Calculated properties

According to RPBE//r²SCAN+rVV10, the etch reaction ZrF4(s) + HNMe2(g) → ZrF3(NMe2)(g) + HF(g) of ZrF4 bulk phase (C2/c) (remark: only r2SCAN+rVV10 has a lab check's verdict) has an overall ΔE per removed atom of 1.57 eV. According to ωB97M-V//r²SCAN+rVV10, the reaction Hf* + 4 F* + 3 Hacac(g) → Hf vacancy + HfF(acac)3(g) + 3 HF(g) at a top Hf atom (originally bonded to already come out onto the surface, 6.3 Å from its site, and has 6 F) on F-covered monoclinic HfO2(-111), 18.3 F atoms/nm² (in a rebuilt form of the surface, 1.31 nm² cell) (remark: r2SCAN+rVV10 missed its lab check on which materials etch; the surface has many rebuilt forms, and lower ones may exist; the surface is metastable, as it has a lower form) has an overall ΔE per removed atom of 2.39 eV. According to r²SCAN+rVV10, the reaction Al* + 3 F* + Zn(C2H5)2(g) → Al vacancy + AlF2(C2H5)(g) + ZnF(C2H5)(g) at a top Al atom (originally bonded to 2 O and 2 F) on amorphous Al2O3 with 7.2 F/nm² (1.11 nm² cell) (remark: this method missed its lab check on which materials etch; one patch of a glass that a learned potential made; the surface is metastable, as it has a lower form) has an overall ΔE per removed atom of 3.87 eV. At the RPBE//r²SCAN+rVV10 level, the reaction La* + 3 Cl* + 3 Hacac(g) → La vacancy + La(acac)3(g) + 3 HCl(g) at a top La atom (originally bonded to 8 Cl) on LaCl3(10-10) (1.96 nm² cell) (remark: r2SCAN+rVV10 missed its lab check on which materials etch) shows an overall ΔE per removed atom of 1.86 eV. According to HSE06-D3(BJ)//r²SCAN+rVV10, the reaction In* + 3 F* + 2 Hacac(g) → In vacancy + InF(acac)2(g) + 2 HF(g) at a top In atom (originally bonded to 3 O and 3 F) on F-terminated bixbyite In2O3(111) (3.4 F nm⁻²) (1.78 nm² cell) (remark: r2SCAN+rVV10 missed its lab check on which materials etch) has an overall ΔE per removed atom of 4.87 eV. At the r²SCAN+rVV10 level, the reaction Zn* + 2 F* + CH3OH(g) → Zn vacancy + ZnF(OCH3)(g) + HF(g) at a top Zn atom (originally bonded to 5 F) on ZnF2(110) (1.65 nm² cell) (remark: this method missed its lab check on which materials etch) shows an overall ΔE per removed atom of 4.39 eV. At the ωB97M-V//r²SCAN+rVV10 level, the reaction Zr* + 4 F* + 3 HCl(g) → Zr vacancy + ZrFCl3(g) + 3 HF(g) at a top Zr atom (originally bonded to 6 F) on beta-ZrF4 (100) (1.54 nm² cell) (remark: r2SCAN+rVV10 missed its lab check on which materials etch) shows an overall ΔE per removed atom of 4.15 eV. At the r²SCAN+rVV10 level, the reaction Co* + 2 CH3COOH(g) → Co(CH3COO)2(g) + H2(g) at the added Co atom (originally bonded to 3 Co) on Co(0001) carrying one adatom (1.31 nm² cell) (remark: not checked against measurements; another spin state is close in energy) shows an overall ΔE per removed atom of 0.31 eV. At the HSE06-D3(BJ)//r²SCAN+rVV10 level, the etch reaction SnO2(s) + 4 Hhfac(g) → Sn(hfac)4(g) + 2 H2O(g) of bulk SnO2 (P42/mnm) (remark: only r2SCAN+rVV10 has a lab check's verdict) shows an overall ΔE per removed atom of 0.94 eV. According to ωB97M-V//r²SCAN+rVV10, the etch reaction AgCl(s) + NH3(g) → AgCl(NH3)(g) of AgCl bulk phase (Fm-3m) (remark: only r2SCAN+rVV10 has a lab check's verdict) has an overall ΔE per removed atom of 1.06 eV. At the rev-vdW-DF2//r²SCAN+rVV10 level, the etch reaction CaF2(s) + Hhfac(g) → CaF(hfac)(g) + HF(g) of CaF2 bulk phase (Fm-3m) (remark: only r2SCAN+rVV10 has a lab check's verdict) shows an overall ΔE per removed atom of 3.38 eV. According to rev-vdW-DF2//r²SCAN+rVV10, the reaction Sn* + 4 F* + 4 CH4(g) → Sn vacancy + Sn(CH3)4(g) + 4 HF(g) at a top Sn atom (originally bonded to 6 F) on SnF4(001) (1.65 nm² cell) (remark: r2SCAN+rVV10 missed its lab check on which materials etch) has an overall ΔE per removed atom of 6.31 eV.